missing Si atom near the interface of pseudomorphic Si on Si<sub>0.75</sub>Ge<sub>0.25</sub>(001), Si side of interface 1, 7.4 Å in, site bound to 4 Si by HISS (remark: one site in one model; the same calculation in HSE06 missed its lab check) -> +1/0 CTL relative to the Si<sub>0.75</sub>Ge<sub>0.25</sub> VBM 0.28 eV, 0/-1 CTL relative to the Si<sub>0.75</sub>Ge<sub>0.25</sub> VBM 0.68 eV
P on Si's site near the interface of SiO2 on Si0.75Ge0.25(001) strained to Si, z = 1.1 Å into a-SiO<sub>2</sub> (z = 0 at interface 1), bonding neighbors: 4 O by HISS (remark: one site in one model; a metastable level in HSE06; the same calculation in HSE06 missed its lab check) -> 0/-1 CTL relative to the Si<sub>0.75</sub>Ge<sub>0.25</sub> VBM 0.36 eV